[PBE0] Mg2CdZnTe4 [P-4m2], at 3 GPa: theoretical minimum direct energy gap = 3.305 eV
[DFT-PBEsol] rhombohedral Al1 In3 S6 [R3, #146]: theoretical minimum direct energy gap = 1.120 eV
[DFT-HSE06] tetragonal Sr₂SiO₄ (distrontium silicate) [I4/mmm, #139], cell parameters taken from Ca₂SiO₄: theoretical minimum direct energy gap = 6.115 eV
[DFT-HSE06] orthorhombic B2 Ga1 In1 N4 [Amm2, #38]: theoretical minimum direct energy gap = 3.206 eV
[DFT-HSE06] tetragonal Cd4 Hg1 Se1 Te4 [I4̄m2, #119]: theoretical minimum direct energy gap = 1.028 eV
[rSCAN] tetragonal Ge1 In2 Mg1 N4 [I4̄2m, #121]: theoretical minimum direct energy gap = 1.276 eV
[SCAN0] rhombohedral Al5 As2 P3 [R3m, #160], +1.2% (0001) biaxial strain: theoretical minimum direct energy gap = 3.970 eV
[DD-PBE0] rhombohedral Al1 B1 N2 [R3m, #160], +1% (0001) biaxial strain: theoretical minimum direct energy gap = 5.690 eV